First-principles data

anatase TiO2 with 1 Sn for Ti in 8 formula units ((001) film at 0% biaxial strain, space group P-42m) was studied in r²SCAN+rVV10 (remark: not checked against measurements), where its strain energy E_strain relative to the zero-stress cell equals 0.0 meV per formula unit and its avg. in-plane stress (tensile +, compressive −) equals 0.0 GPa.

Within r²SCAN+rVV10, polar orthorhombic (Pca21) HfO2 with La on 6.25% of the cation sites and compensating vacancies on 1.56% of the O sites ((001) film at -3% biaxial strain, one quasi-random Hf30La2O63 cell, single domain, axis 1 the long one and 3 along the polarization as counted from fluorite) (remark: functionals disagree widely) is found to have an e33^clamped-ion of 0.60 C/m² and an ion-relaxation contribution to e33 of -0.89 C/m².

The reaction Si2H6(g) → Si2H5* + H* (dissociative adsorption; Si2H5 goes to the Sb atom and H to the Si atom) at the two atoms of one dimer (bare Si and bare Sb) on bare Si(001)-2×1 surface (2.36 nm² cell) was studied in RPBE//r²SCAN+rVV10 (remark: not checked against measurements), where its adsorption energy prior to reaction, negative for binding equals 0.14 eV and its reaction energy ΔE, separated reactants → product, at the most favorable site found equals -0.26 eV.

Ge-substituted rutile TiO2 (1 Ge_Ti per 8-f.u. cell) ((101) film clamped to the lattice of SnO2, space group P1) was studied in DFT-PBEsol (remark: not checked against measurements), where its strain energy E_strain relative to the zero-stress cell equals 132.0 meV per formula unit, its avg. in-plane stress (tensile +, compressive −) equals 10.2 GPa, its in-plane misfit strain from the basal lattice constant (tensile positive) equals 4.22 % and its in-plane strain imposed via lattice parameter c (positive = tensile) equals 9.37 %.

Mo_3 on TiN(111) with the next N plane completely substituted by O (lowest flat-lying form) was studied in r²SCAN+rVV10 (remark: an idealized termination), where its r_min(Mo-Mo) within the cluster equals 2.23 Å, its shortest adsorbate–O(surface) distance equals 2.06 Å, its Σq_Bader over the cluster atoms equals 1.64 e, its cluster-projected net spin moment, Hirshfeld scheme equals 0.0 Bohr magnetons and its cluster–support adhesion energy, E_adh (gas-phase cluster fixed in the adsorbed geometry as reference, positive for binding) equals 5.28 eV.

Within ωB97M-V//ωB97X-D3(BJ), the gas-phase reaction RuCp2 + Si(CH3)(OSiH3)3 → Ru(CH3)Cp + Si(OSiH3)3(cyclo[CHCHCHCHCH]) (second reactant: a molecular model of a methyl; surface modeled: a low-k organosilicate) (remark: another of the model's groups binds in the highest saddle, which may lie too low) is found to have a κ_Eckart (highest TS, 100 °C) of 1, a κ_Eckart (highest TS, 200 °C) of 1, a κ_Eckart (highest TS, 300 °C) of 1 and a κ_Eckart (highest TS, 400 °C) of 1.

An O atom (bonded to 1 Si at 1.62 Å and 2 Hf at 2.08 to 2.28 Å; 0.5 Å into the amorphous SiO2 from the SiO2/Hf0.5Zr0.5O2 interface nearest the channel's lower face) in a stack of Hf0.5Zr0.5O2/SiO2 on a (001)-oriented silicon substrate was studied in hybrid DFT (HSE06) (remark: one small model of the interface), where its q_O (IAO, ground state) equals -0.85 e.

The reaction O-H* + BCl3 → O-BCl2* + HCl (first ligand exchange) on Si(100)-(2×1), with one OH and one H on each dimer, and every OH on the same side of the row (1.18 nm² cell) was studied in transition-state theory on HSE06-D3(BJ)//r²SCAN+rVV10 (remark: r2SCAN+rVV10 missed its lab check on barriers), where its log10 of the gas-surface reaction rate per available site (s⁻¹) at a reactant partial pressure of 1 Torr and 200 °C equals 1.6, its log10 of the gas-surface reaction rate per available site (s⁻¹) at a reactant partial pressure of 1 Torr and 300 °C equals 1.5, its log10 of the gas-surface reaction rate per available site (s⁻¹) at a reactant partial pressure of 1 Torr and 400 °C equals 1.4, its log10(k/s⁻¹) from the adsorbed state at 100 °C equals 0.0, its log10(k/s⁻¹) from the adsorbed state at 200 °C equals 2.8 and its log10(k/s⁻¹) from the adsorbed state at 300 °C equals 4.6.

Within hybrid DFT (HSE06), Heusler Cu2ScAl (r2SCAN structure) is found to have a G/A (ballistic) across (001) of 0.530 ×10¹⁵ S/m², a G/A (ballistic) across (110) of 0.553 ×10¹⁵ S/m² and a G/A (ballistic) across (111) of 0.589 ×10¹⁵ S/m².

The recoil ejection of O from the surface of rearranged form of bare monoclinic HfO2(001) (kick along the outward normal to the O atom, which has 2 O-Hf bonds to the surface and is outermost, 1.06 nm² cell at 0 K, one trajectory after a recoil of 10.43 eV) was studied in r²SCAN molecular dynamics, where its normal kinetic energy of the O atom at 68.89 fs equals 0.69 eV.

Hf-site Si paired with a vacancy on the O sublattice in ordered Hf0.5Zr0.5O2 (Pc) (an ordered alloy, in its lowest form at each charge) was studied in DD-r²SCAN (remark: the supercell may bias an open shell's anisotropy; not checked against measurements), where its minimum principal component of the elastic dipole tensor, charge state -1, Fermi level at the valence band maximum (positive for expansion) equals 0.8 eV, its second-largest principal value of the elastic dipole tensor Pij at q = -1 with the Fermi level at the valence band edge (positive sign for expansion) equals 4.8 eV and its maximum eigenvalue of the elastic dipole tensor Pij for q = -1 and EF = E_VBM (positive = expansive) equals 7.7 eV.

Within HSE06 on r²SCAN+rVV10 geometries, wurtzite AlN alloyed with Ca and Ta at 16.7% and 8.33% of the cation sites, respectively (stress-free, one quasi-random Al36Ca8Ta4N48 cell, uniform polarization reversal through the layered hexagonal structure) is found to have a calculated VBM–CBM gap (at the transition state) of 2.0 eV.

Within r²SCAN+rVV10, a polar Pca2_1 Hf0.5Zr0.5O2(001) slab between two TiN(110) electrodes held at the same potential (8 cation planes thick, ordered alloy, rock-salt TiN strained to fit the film, abrupt single-domain model, polarization counted from cubic fluorite, at the interface that the polarization points toward) (remark: not checked against measurements; the film reconstructed here) is found to have a film–electrode spacing, measured from the outermost cations to the first electrode plane of 2.07 Å, a Δz_buckling (first electrode layer) of 0.42 Å, an electrode Bader charge (half nearest the interface) of 0.36 e/nm², an average Bader charge of the film's outermost O atoms of -1.35 e and a maximum vertical offset Δz of the film's O from its outermost cations (positive toward the electrode) of 0.85 Å.

Within hybrid DFT (HSE06), V_O near the a-HfO2/a-InGa3Zn2O8 interface (5.0 Å into the amorphous InGa3Zn2O8 from interface 2, at a site bonded to 2 Ga + 1 In) (remark: one site in one model; one charge is only metastable; a nearby site is lower; a lower state of another sort isn't counted; includes a wider rearrangement of the stack; not converged with the cell's size; a lower structure may be missing; this method missed its lab check) is found to have a +2/+1 trap level above the valence band edge of amorphous InGa3Zn2O8 of 4.29 eV, a (+2/+1) charge transition level below the CBM of amorphous InGa3Zn2O8 of -1.43 eV, a +2/+1 trap level above the valence band edge of amorphous HfO2 of 4.08 eV and a (+2/+1) charge transition level below the CBM of amorphous HfO2 of 1.48 eV.

Within a collision-limit estimate on CCSD(T)//PBE0-D3(BJ), the gas-phase reaction TaCl3(NMe2)2 → TaCl3(NMe2) + NMe2 (remark: not checked against measurements) is found to have a log10 k∞ (s⁻¹), upper bound, 200 °C of -13.9, a log10 k∞ (s⁻¹), upper bound, 300 °C of -8.0 and a log10 k∞ (s⁻¹), upper bound, 400 °C of -3.9.

Within r²SCAN-D4/SMD//B3LYP-D4 with no outer waters, the aqueous conversion of [InF3(OH)(H2O)2]⁻ (octahedral, singlet) to [InF3(OH)(H2O)]⁻ (trigonal bipyramidal, singlet) (balanced by liquid water) (remark: not checked against measurements) is found to have a standard Gibbs energy difference (products − reactants) at 25 °C of 8.6 kJ mol⁻¹.